## polar orthorhombic (Pca21) ZrO2 with Se on 1.56% of the anion sites, stress-free, Zr32O63Se cell
DFT-HSE06 results
remark: not checked against measurements
Hill average of the bulk modulus, KH: 197 GPa
G_VRH: 103 GPa

## polar orthorhombic (Pca21) Hf0.5Zr0.5O2 with Y on 18.8% of the cation sites and compensating vacancies on 4.69% of the O sites, stress-free, one quasi-random Hf13Zr13Y6O61 cell
DFT-PBEsol results
remark: not checked against measurements; the polar phase is strongly distorted; a more distorted form of the stress-free polar phase is lower
Hill average of the bulk modulus, KH: 197 GPa
G_VRH: 85 GPa

## polar orthorhombic (Pca21) ZrO2 with La on 3.12% of the cation sites and Ta on 3.12% of the cation sites, stress-free, one quasi-random Zr30LaTaO64 cell
DFT-PBEsol results
remark: not checked against measurements
Hill average of the bulk modulus, KH: 201 GPa
G_VRH: 100 GPa

## titanium-doped ZrO2 in the polar Pca2_1 phase, Ti on 6.25% of cation sites, stress-free, one quasi-random Zr30Ti2O64 cell
DFT-r2SCAN results
remark: not checked against measurements
Hill average of the bulk modulus, KH: 170 GPa
G_VRH: 98 GPa

## Sn-substituted Hf0.5Zr0.5O2 (monoclinic, P21/c) with a Sn cation fraction of 6.25%, stress-free, one quasi-random Hf15Zr15Sn2O64 cell
r2SCAN+rVV10 results
remark: not checked against measurements
Hill average of the bulk modulus, KH: 177 GPa
G_VRH: 94 GPa

## polar orthorhombic (Pca21) HfO2 with La on 3.12% of the cation sites and Nb on 3.12% of the cation sites, stress-free, one quasi-random Hf30LaNbO64 cell
r2SCAN+rVV10 results
remark: not checked against measurements
Hill average of the bulk modulus, KH: 219 GPa
G_VRH: 115 GPa

## orthorhombic Pca2_1 ZrO2 with Gd and Ti on 6.25% and 3.12% of the cation sites and compensating V_O on 1.56% of the O sites, stress-free, one quasi-random Zr29Gd2TiO63 cell
DFT-r2SCAN results
remark: not checked against measurements; uncertain, as one strain is very soft
Hill average of the bulk modulus, KH: 175 GPa
G_VRH: 89 GPa

## polar orthorhombic (Pca21) ZrO2 with Y on 3.12% of the cation sites, Sc on 3.12% of the cation sites and compensating vacancies on 1.56% of the O sites, stress-free, one quasi-random Zr30YScO63 cell
DFT (LDA) results
remark: not checked against measurements
Hill average of the bulk modulus, KH: 222 GPa
G_VRH: 102 GPa

## polar orthorhombic (Pca21) Hf0.5Zr0.5O2 with Al on 3.12% of the cation sites, Y on 3.12% of the cation sites and compensating vacancies on 1.56% of the O sites, stress-free, one quasi-random Hf15Zr15AlYO63 cell
DFT (LDA) results
remark: not checked against measurements
Hill average of the bulk modulus, KH: 219 GPa
G_VRH: 104 GPa

## monoclinic (P21/c) HfO2 with Mn on 9.38% of the cation sites and compensating vacancies on 4.69% of the O sites, stress-free, one quasi-random Hf29Mn3O61 cell
r2SCAN+rVV10 results
remark: not checked against measurements
Hill average of the bulk modulus, KH: 204 GPa
G_VRH: 90 GPa

## ZrO2 in the monoclinic P21/c phase with cation-site fractions of 6.25% La and 6.25% Y and a compensating O-site vacancy fraction of 3.12%, stress-free, one quasi-random Zr28La2Y2O62 cell
r2SCAN+rVV10 results
remark: not checked against measurements
Hill average of the bulk modulus, KH: 158 GPa
G_VRH: 81 GPa

## Sm-doped polar orthorhombic ZrO2 (Pca2₁) with Sm on 18.8% of cation sites and charge-compensating vacancies on 4.69% of O sites, stress-free, one quasi-random Zr26Sm6O61 cell
DFT-HSE06 results
remark: not checked against measurements; the polar phase is strongly distorted
Hill average of the bulk modulus, KH: 183 GPa
G_VRH: 79 GPa

## polar orthorhombic (Pca21) HfO2 with Pr on 6.25% of the cation sites and compensating vacancies on 1.56% of the O sites, stress-free, one quasi-random Hf30Pr2O63 cell
DFT (LDA) results
remark: not checked against measurements
Hill average of the bulk modulus, KH: 221 GPa
G_VRH: 108 GPa

## Mn-doped polar orthorhombic HfO2 (Pca2₁) with Mn on 3.12% of cation sites and charge-compensating vacancies on 1.56% of O sites, stress-free, one quasi-random Hf31MnO63 cell
DFT-HSE06 results
remark: not checked against measurements
Hill average of the bulk modulus, KH: 213 GPa
G_VRH: 111 GPa

## tetragonal (P42/nmc) HfO2 with C on 3.12% of the cation sites, stress-free, one quasi-random Hf31CO64 cell
r2SCAN+rVV10 results
remark: not checked against measurements; the tetragonal cell is distorted, and is tetragonal only on average
Hill average of the bulk modulus, KH: 196 GPa
G_VRH: 67 GPa

## Cd-doped polar orthorhombic HfO2 (Pca2₁) with Cd on 6.25% of cation sites and charge-compensating vacancies on 3.12% of O sites, stress-free, one quasi-random Hf30Cd2O62 cell
r2SCAN+rVV10 results
remark: not checked against measurements
Hill average of the bulk modulus, KH: 215 GPa
G_VRH: 105 GPa